the gas-phase dissociative electron attachment e⁻ + IrMeF → IrF⁻ + CH3 was studied in CCSD(T)//ωB97X-D3(BJ) (remark: not checked against measurements; a ground state's spin is unsure), where its 0 K thermochemical limit for the reaction equals 1.00 eV.